Within r2SCAN+rVV10, a 4-atom In cluster on bare α-Al2O3(0001) (lowest heaped or upright form) is found to have a shortest intracluster In–In distance of 2.90 Å, a d_min to surface O of 2.21 Å, a Bader charge transfer from the cluster to the support (positive when the cluster loses electrons) of 0.54 e, a net spin magnetisation of the cluster by Hirshfeld partitioning of 0.0 Bohr magnetons and an E_adh (vs. isolated cluster at its as-adsorbed geometry, positive if bound) of 3.50 eV.

Within PBE0-D3(BJ), the gas-phase reaction Ru(C2H4)(CO)4 → Ru(CO)4 + C2H4 is found to have a Ru-C bond length to the leaving ligand in the reactant of 2.217 Å, a Σ(Wiberg-Mayer bond orders) to the leaving ligand of 0.85, a net Bader charge on the leaving group in the reactant of -0.18 e and a D_e to unrelaxed fragments of 238 kJ/mol.

Within r2SCAN+rVV10, polar orthorhombic (Pca21) HfO2 with Y on 6.25% of the cation sites and compensating vacancies on 1.56% of the O sites ((001) film at -3% biaxial strain, one quasi-random Hf30Y2O63 cell, single domain, axis 1 the long one and 3 along the polarization as counted from fluorite) (remark: not checked against measurements; functionals disagree widely) is found to have an e33 piezoelectric coefficient of -0.58 C/m².

N migration by the vacancy mechanism in α-quartz SiO2 (P3221) (path: the lowest for long-range travel along one line, on O's site, paired with a vacancy of O, charge -1) was studied in HSE06 hybrid DFT (remark: not checked against measurements), where its activation energy for migration equals 4.96 eV.

F on O's site next to Mg on In's site in bixbyite In2O3 (Ia-3) (charge +1, spin 1/2, on the In site with 6 O at a mean 2.18 Å, about C1 symmetry, nucleus: O with 4 In at 2.14 to 2.30 Å, 2.7 Å from the atom with the most spin) was studied in r2SCAN on HSE06 geometries (remark: in a test radical the isotropic part was over 25% off the all-electron value), where its a_iso(¹⁷O) equals -17.8 MHz and its ¹⁷O anisotropic hfi parameter (A∥ − a)/2 equals -20.0 MHz.

Within transition-state theory on optB88-vdW//r2SCAN+rVV10, the reaction [C11H19O2]* + Mo(CO)6 → [C11H19O2]Mo(CO)5* + CO at a full inhibitor layer of 2,2,6,6-tetramethyl-3,5-heptanedione (enol) (bound by Hthd + NH2* → C11H19O2* + NH3; 1.7 per nm²) on amorphous Si3N4 with 4.3 NH2 and 4.3 NH per nm² (1.16 nm² cell, gas at 10 Pa) (remark: not checked against measurements; its edge-sharing tetrahedra may be unusually reactive; one patch of a glass that a learned potential made; the slab has a lower form; with estimated vibrations) is found to have a base-10 logarithm of the per-site net rate in s⁻¹ at 150 °C, assuming no competing reactions of -17.9, a base-10 logarithm of the per-site net rate in s⁻¹ at 250 °C, assuming no competing reactions of -14.6 and a base-10 logarithm of the per-site net rate in s⁻¹ at 350 °C, assuming no competing reactions of -12.3.

the gas-phase ion-pair formation e⁻ + TiCl(NMe2)2 → TiCl(NMe2)⁺ + NMe2⁻ + e⁻ was studied in PBE0-D3(BJ)//ωB97X-D3(BJ) (remark: not checked against measurements), where its E_th (thermochemical, 0 K) equals 9.69 eV.

the gas-phase dissociative electron attachment e⁻ + SiMe2Et → SiMeEt + CH3⁻ was studied in r2SCAN-D4//ωB97X-D3(BJ) (remark: not checked against measurements), where its E_th (thermochemical, 0 K) equals 2.92 eV.

Within one-shot HSE06 on r2SCAN+rVV10 orbitals and geometries, a free-standing (001) slab of polar orthorhombic (Pca21) HfO2 with 6 cation layers (polar axis c, with 1 × (3 O replaced by 2 N) on each face per 26 Å² cell, faces named by its polarization as cut) (remark: not checked against measurements; the film left that phase as it relaxed, and what it became depends on the search; rough, as the bare film leaves this phase) is found to have a ΔE_rxn for the bare film reacting with NH3 to release H2O, per 3 O exchanged for 2 N (negative = exothermic) of 5.268 eV.

A Zn atom (bonded to 4 O; 3.81 Å from the defect) at an O vacancy (charge 0; the missing O was bonded to 3 In; nearest metals In at 1.7 Å, In at 1.8 Å, In at 2.1 Å, Zn at 3.1 Å and In at 3.2 Å) in InGaZnO4 in the amorphous state was studied in r2SCAN meta-GGA (remark: such values missed their lab check; a learned potential made the glass), where its C_Q(⁶⁷Zn) equals 22.1 MHz and its electric-field-gradient (EFG) asymmetry η equals 0.70.

Within ωB97M(2)//PBE0-D3(BJ), the gas-phase reaction [ZnCl(OiPr)]2 → 2 ZnCl(OiPr) (remark: not checked against measurements) is found to have a reaction enthalpy for dissociation at 298 K of 193.1 kJ/mol.

Within LAK + Boltzmann transport, hcp Ru(10-10) with one adsorbed O atom per cell (cut with its top layer 0.78 Å above the next, 92 Å² surface cell) (remark: the same calculation in r2SCAN missed its lab check) is found to have a fraction of drift momentum lost in surface scattering, 1 - p (0 if specular) of 0.669, a ⟨Δρ·d⟩ per surface, average over current directions, thick film of 4.52 μΩ cm nm, a resistivity increase due to surface scattering times film thickness, per surface, for thick films carrying current along [1-210] of 5.59 μΩ cm nm, a resistivity increase due to surface scattering times film thickness, per surface, for thick films carrying current along [0001] of 3.45 μΩ cm nm, a diffuse electron scattering cross section per defect of 19.6 Å² and an added resistivity × thickness versus the clean surface, scaled to one defect per nm² of 1.32 μΩ cm nm.

Within DFT (PBEsol), the Nb-Pt compound NbPt3 (P2_1/m) (relaxed using the r2SCAN functional, a the shortest axis and c the longest) is found to have a ρλ (constant λ, from direction-averaged σ) of 23.8 ×10⁻¹⁶ Ω m².

gaseous acnac⁻ (singlet, anion of: the neutral radical of the 4-methylamino-3-penten-2-onato ligand) was studied in ωB97X-D3(BJ), where its shortest C–H bond length equals 1.091 Å, its largest carbon–hydrogen bond length equals 1.111 Å, its shortest C–N bond length equals 1.305 Å, its largest carbon–nitrogen bond length equals 1.446 Å, its length of the shortest C-C bond equals 1.417 Å and its length of the longest carbon–carbon bond equals 1.539 Å.

Zr3Cu4Si4 (Immm) (r2SCAN structure, axes a < b < c) was studied in r2SCAN + Boltzmann transport with a constant mean free path (remark: not checked against measurements), where its transverse orbital magnetoresistance Δρ/ρ at Bλ = 100 T nm (averaged over three axes) equals 1.6 %, its transverse orbital magnetoresistance Δρ/ρ at Bλ = 1000 T nm (averaged over three axes) equals 46 %, its orbital Δρ_∥/ρ_0 averaged over three axes at Bℓ = 100 T·nm equals 0.87 % and its orbital Δρ_∥/ρ_0 averaged over three axes at Bℓ = 1000 T·nm equals 18 %.

dissociative electron ionisation of an isolated BCl2I molecule giving neutral BClI, Cl⁺ and 2 outgoing electrons was studied in PBE0-D3(BJ)//ωB97X-D3(BJ) (remark: not checked against measurements), where its E_th (thermochemical, 0 K) equals 17.92 eV.

the reaction Ni(iPr-dad)* → Ni* + iPr-dad* on Si-terminated NiSi2(111) (iPr-dad: 1,4-diisopropyl-1,4-diazabutadiene) was studied in harmonic transition-state theory on optB88-vdW//rev-vdW-DF2 (remark: the same calculation in rev-vdW-DF2 missed its lab check on barriers; the saddle has no imaginary mode on a rigid slab; the barrier may be too low, as DFT didn't follow the whole path), where its base-10 logarithm of the forward reaction rate constant in s⁻¹ at 200 °C equals 6.3, its base-10 logarithm of the forward reaction rate constant in s⁻¹ at 300 °C equals 7.4, its base-10 logarithm of the forward reaction rate constant in s⁻¹ at 400 °C equals 8.1 and its log₁₀(k_−1/s⁻¹), reverse step, per site with θ = 1 for each reacting adsorbate, T = 300 °C equals 3.6.

Within HSE06 hybrid DFT, V_O near the SiO2/Si(001) interface, model 2 (1.4 Å into the Si from interface 1, total charge 0, reaction: Si-Si + H2 → Si-H + H-Si) (remark: one path at one site in one model; may include a change elsewhere in the stack; the reactants have a lower arrangement; not checked against measurements) is found to have a relative energy of the initial state (zero: separated neutral site and H2 gas molecule) of 0.18 eV.

the NH2 adsorbate on Ir(111) precovered with ethylcyclopentadienyl at an areal density of 1.9 nm⁻² (lateral cell area: 1.61 nm²) was studied in rev-vdW-DF2, where its net charge of the adsorbed species by Bader analysis equals -0.25 e, its adsorption-induced work function change equals -0.18 eV and its highest harmonic vibrational frequency of the adsorbate equals 3439 cm⁻¹.

A N dopant on an O site in rutile SnO2 (charge +3, spin 1, about C1 symmetry, nucleus: O with 3 Sn at 2.05 to 2.09 Å, 2.55 Å from the atom with the most spin) was studied in HSE06 hybrid DFT (remark: this charge is never the stable one), where its ¹⁷O HFC principal value A_ii (lowest in magnitude) equals -3.22 MHz, its ¹⁷O HFC principal value A_ii (second largest in magnitude) equals -3.76 MHz, its ¹⁷O A-tensor eigenvalue of largest magnitude equals -17.2 MHz and its core-polarisation term of the isotropic ¹⁷O HFCC equals 3.61 MHz.

a substitutional nitrogen impurity (N_O) in amorphous In-Ga-Zn-O of composition In:Ga:Zn = 1:3:2 (O site originally coordinated by three Ga (1.86, 1.87, 2.19 Å) and one In (2.30 Å), E_F at the CBM, referenced to ½N2 and ½O2) was studied in r2SCAN meta-GGA (remark: a learned potential made the glass; not checked against measurements, and a related check on crystals missed; a single hole may be bound too weakly; one site in one model), where its charged-state formation energy (q = 0) equals 4.84 eV.

the Mg-Ir compound Mg3Ir (P6_3cm) (r2SCAN-relaxed structure) was studied in DFT (PBEsol), where its areal ballistic conductance for transport normal to the (0001) plane equals 0.429 ×10¹⁵ S/m², its areal ballistic conductance for transport normal to the (10-10) plane equals 0.417 ×10¹⁵ S/m², its areal ballistic conductance for transport normal to the (11-20) plane equals 0.421 ×10¹⁵ S/m² and its areal ballistic conductance for transport normal to the (10-11) plane equals 0.465 ×10¹⁵ S/m².

Cu on Hf's site in HfZrO4 (P-1) (an ordered alloy) was studied in DD-RSH-CAM, where its d_min(Cu–O), q = -3 equals 2.05 Å and its Cu dopant offset from the lattice site at q = -3 equals 0.31 Å.

gaseous BCl2(NHtBu) (name: (tert-butylamino)dichloroborane) was studied in binary-encounter-Bethe (BEB) theory on Hartree-Fock orbitals with an ωB97M-V threshold (remark: not checked against measurements), where its electron-impact total ionization cross section (TICS) at 70 eV equals 19.7 Å², its electron-impact total ionization cross section (TICS) at 100 eV equals 19.3 Å², its electron-impact total ionization cross section (TICS) at 200 eV equals 15.3 Å², its electron-impact total ionization cross section (TICS) at 500 eV equals 8.95 Å² and its electron-impact total ionization cross section (TICS) at 1000 eV equals 5.41 Å².

Pt on C's site in 3C-SiC (F-43m) (neutral, 1e20 defects/cm³) was studied in r2SCAN + T-matrix and Boltzmann transport (remark: this method missed its lab check), where its lattice thermal conductivity at room temperature with defect scattering from the mass difference only equals 165 W/(m·K) and its κ_lat at room temperature with the defect modeled as a pure force-constant perturbation equals 282 W/(m·K).

A Cl atom (bonded to 2 Zn of the surface) of the adsorbed product of the step HfCl4 → HfCl3* + Cl* on clean wz-ZnO(10-10) surface (0.75 nm⁻² coverage) was studied in PBEsol ΔSCF on r2SCAN+rVV10 geometries (remark: not checked against measurements; the product may have lower forms), where its Cl 2p3/2 core-electron binding energy shift (ΔCEBE) relative to Cl bound to Hf in an isolated HfCl4 molecule equals -2.55 eV.

gaseous CoHBr was studied in PBE0-D3(BJ), where its Co-H internuclear separation (center-ligand) equals 1.560 Å, its Co-Br internuclear separation (center-ligand) equals 2.280 Å, its IAO charge on the central Co equals 1.11 e and its net atomic charge of the central cobalt atom by Bader partitioning equals 1.00 e.

the gas-phase reaction NiCl → Ni + Cl was studied in a collision-limit estimate on ωB97M(2)//PBE0-D3(BJ) (remark: not checked against measurements; a ground state's spin is unsure), where its log₁₀ of the upper-bound high-pressure-limit rate coefficient in s⁻¹ at 200 °C equals -29.0, its log₁₀ of the upper-bound high-pressure-limit rate coefficient in s⁻¹ at 300 °C equals -21.3 and its log₁₀ of the upper-bound high-pressure-limit rate coefficient in s⁻¹ at 400 °C equals -15.9.

Within r2SCAN meta-GGA, grain boundary self-diffusion along the (10-12)[1-210] symmetric tilt boundary in hcp Ti (remark: this method missed its lab check; the host has moments that may be an artifact; not relaxed in its magnetic state) is found to have a Q = E_f + E_m along [10-1-1] (E_f = 0 if no defect must form) of 2.05 eV and an activation energy difference relative to bulk diffusion, along the easiest direction of -1.01 eV.

An O atom (bonded to 1 In and 2 Ga; 2.86 Å from the defect) at interstitial H (charge -1; as a hydroxyl; nearest metals Ga at 2.4 Å, Ga at 2.5 Å, In at 2.6 Å, Ga at 2.7 Å and In at 2.9 Å) in amorphous 1:4:1 indium-gallium-zinc oxide was studied in HSE06 on r2SCAN geometries (remark: such values missed their lab check; a learned potential made the glass; metals trap two of the electrons, and in HSE06 such forms are almost never as stable as charge +1; includes a lasting rearrangement of the glass), where its ¹⁷O quadrupole coupling constant (C_Q) equals 4.48 MHz.

Within scalar-relativistic Hartree-Fock, an isolated neutral Ti–Rh atom pair (zero of energy at infinitely separated atoms, lowest electronic state obtained) (remark: not checked against measurements) is found to have an interaction energy ΔE_int at 0.25 Å of 10188.3 eV, an interaction energy ΔE_int at 0.3 Å of 6751.0 eV, an interaction energy ΔE_int at 0.35 Å of 4519.9 eV, an interaction energy ΔE_int at 0.4 Å of 3156.4 eV, an interaction energy ΔE_int at 0.45 Å of 2273.1 eV and an interaction energy ΔE_int at 0.5 Å of 1674.2 eV.

Mo-site Ag at the energy barrier top for 1/2[11-1] shear on (112) in Mo (Im-3m) was studied in RPBE on r2SCAN geometries (remark: not checked against measurements), where its E_seg at the site nearest the fault plane, negative for binding equals -0.898 eV.